First-principles data

Crystal; Space group; System; Functional; Result
YMg2Sr; P4/mmm; neutral antisite yttrium on the strontium sublattice (Y(Sr)), 32-atom host supercell; LDA; density of states within about 0.4 eV of the Fermi energy 1.017 states/eV per atom
CuAl2-type Fe2B; -; cadmium substitutional on iron (Cd(Fe)), 1-in-16 replacement; HSE06; "density of states within about 0.4 eV of the Fermi energy 0.279 states/eV per atom; spin polarization around the Fermi energy -10.98 %; total spin magnetic moment of the cell 39.25 μB; maximum spin magnetic moment on a single atom 2.992 μB"
Zn3AuMg2; Fmmm; neutral vacancy on the magnesium sublattice (V(Mg)) (next to 4 Au, 2 Mg and 8 Zn), 36-atom host supercell; PBEsol; density of states within about 0.4 eV of the Fermi energy 0.295 states/eV per atom
TiW7; P-4m2; Cr substituting for W (site 2 of 3), 1 in 28; PBEsol; density of states within about 0.4 eV of the Fermi energy 0.673 states/eV per atom